orthorhombic ordered PtGe0.5Si0.5 in No. 51; PET-OMAD-S (machine-learned potential); compression modulus 178 GPa
trigonal TiSn2S3Se3 in No. 156; LDA; compression modulus 41 GPa
In3GaSe4 in Cm; MACE-MPA-0+D3(BJ) (machine-learned potential); compression modulus 28 GPa
monoclinic TaW3GeSi7 in No. 8; SevenNet-l3i5 (machine-learned potential); compression modulus 230 GPa
tetragonal HfTi5Cr2N8 in No. 139; PET-OMat-S (machine-learned potential) (remark: not the ground state); compression modulus 245 GPa
hexagonal TiMoN2 in No. 187; PET-OMAD-S (machine-learned potential); compression modulus 297 GPa
monoclinic NiCu2Au in No. 10; EAM (force field); compression modulus 112 GPa
monoclinic ordered InBr0.75Cl0.25 in No. 8; PBE; compression modulus 11 GPa
rhombohedral Y2Al5InN8 in No. 166; PET-OMAD-S+D3(BJ) (machine-learned potential); compression modulus 213 GPa
3C-SiC in F-43m; PBEsol; compression modulus 223 GPa [lab value: bulk modulus 220 GPa (β)]
Hf3SeS5 in P31m; rev-vdW-DF2; compression modulus 42 GPa
MgCd2ZnTe4 in Cm; PET-OMat-S (machine-learned potential); compression modulus 36 GPa
In2Ga2SSe3 in P3m1; PBE+D3(BJ); compression modulus 29 GPa
rhombohedral Ga2Al3As4Sb in No. 160; PET-OMat-S (machine-learned potential); compression modulus 61 GPa
In2Ga2As3Sb in Pmm2; PET-MAD-S 1.6 (machine-learned potential); compression modulus 54 GPa
cubic Ca3SiN in No. 221; LDA; compression modulus 68 GPa